First-principles data

Fe2P3S (space group Pm) by r2SCAN meta-GGA => elastic stiffness C46 -1.5 GPa
LaMo3(BO3)4 (space group R32) by r2SCAN+U => elastic stiffness C11 300 GPa, elastic stiffness C12 156 GPa, elastic stiffness C13 128 GPa, elastic stiffness C33 167 GPa, elastic stiffness C44 49.1 GPa, elastic stiffness C14 42.0 GPa
V8Ga2Al (space group C2/m) by r2SCAN meta-GGA => elastic stiffness C46 28.6 GPa
CuGa2Te4 (space group P-42m) by r2SCAN+rVV10 => elastic stiffness C11 56.3 GPa, elastic stiffness C12 37.4 GPa, elastic stiffness C13 31.5 GPa, elastic stiffness C33 58.0 GPa, elastic stiffness C44 25.0 GPa, elastic stiffness C66 18.2 GPa